{"compound": "Pca2₁ HfO₂:N (3.12% anion-site substitution, 1.56% of O sites vacant for charge compensation)", "system": "(001) film at -2% biaxial strain, Hf32O61N2 cell, uniform polarization reversal with oxygen crossing the cation planes, through Pbcm", "method": "r2SCAN+rVV10", "remark": "not checked against measurements", "barrier height for polarization switching [meV per formula unit]": 158.5, "energy of the switched state relative to the initial state, with the dopant sites unchanged [meV per formula unit]": 23.3, "spontaneous polarization Ps (half the switched charge along c) [μC cm⁻²]": 66.7}
{"compound": "RhSi", "space_group": "Pnma", "system": "I trapped at a vacancy of Si, I next to 6 Rh and 4 Si", "method": "r2SCAN+rVV10 on rescaled r2SCAN geometries", "remark": "not checked against measurements; the lowest interstitial has a host atom off its site, which may take a high barrier to reach; the small cell strains the interstitial, raising its energy", "binding energy of interstitial iodine to the vacancy excluding ZPE (positive for attraction) [eV]": 5.48, "vacancy trap binding energy for the iodine interstitial (attraction positive, r2SCAN ZPVE included) [eV]": 5.48}
{"compound": "first transition state in the aqueous cleavage of the Si-O bond of Si(OH)3-OSO2OH (a cluster model of SiO2 in sulfuric acid) by H2PO4⁻", "system": "3 further explicit waters, etchant at 1 mol/L, associative path; at this point: Si-O forms", "method": "ωB97M-V/SMD//B3LYP-D4", "Wiberg bond order between the central Si and the leaving O": 0.62, "partial charge on the central Si from IAO population analysis [e]": 1.91, "IAO atomic charge on the departing O atom [e]": -0.96, "Wiberg bond index of the forming Si–O bond": 0.16}
{"compound": "rock-salt MgO with 1 Zn for Mg in 16 formula units", "system": "stress-free, space group Im-3m, pseudocubic axes a ≤ b ≤ c, single domain at 0 K and fixed strain", "method": "GGA-PBEsol", "remark": "the same calculation in r2SCAN+rVV10 missed its lab check; r2SCAN+rVV10 misses the rise in permittivity seen in real (Be,Mg)O films", "average static dielectric constant": 10.7, "static dielectric constant along a": 10.7, "static permittivity εb": 10.7, "c-axis static κ": 10.7}